Calculated properties

compound; space group; functional; width of the hyperbolic region [eV]; interband ε_2 averaged over 800–2500 nm
orthorhombic SrCaPdAg; Amm2; DFT (r2SCAN); 0.00; 19
monoclinic Sc₂Zn₃Al₃; Pm; DFT (r2SCAN); 0.00; 36
HfZrC; C2/m; DFT (r2SCAN); 0.00; 25
CuMnS2; P-4m2; DFT (r2SCAN); 0.00; 3.6
tetragonal CaCu₂In₉; I4₁/amd; DFT (r2SCAN); 0.00; 92
SrAu2Ga5; Immm; DFT (r2SCAN); 0.00; 50
orthorhombic Ba₃ZnIn₂; Cmmm; DFT (r2SCAN); 0.00; 29
orthorhombic Y₆MgAl₅; Cmmm; DFT (r2SCAN); 0.00; 18